Crystal; Space group; System; Functional; Remark; Result
AuAg2Sn; I-4m2; Cd_Au, 1-in-8 replacement; r2SCAN+SOC; doubtful: it includes the strain energy of another functional's geometry; ΔE_sub 0.5 eV
TaNbW2Se8; P3m1; In substituting for W (site 2 of 2), 1 in 8; r2SCAN+SOC; doubtful: it includes the strain energy of another functional's geometry; ΔE_sub 3.4 eV
In2Si2O7; Fd-3m; Se substituting for In, 1 in 8; HSE06; -; "computed largest spacing between adjacent energy levels near the Fermi level 2.140 eV; computed HOMO-LUMO energy gap ΔEHL 2.140 eV; total spin moment per cell 1 μ_B; largest on-site spin moment 0.286 μ_B"
Hf4AuZnC2; P-6m2; neutral V_Hf (site 1 of 2), relative to the pure elements, supercell of 32 atoms; PBEsol; -; E_f 4.9 eV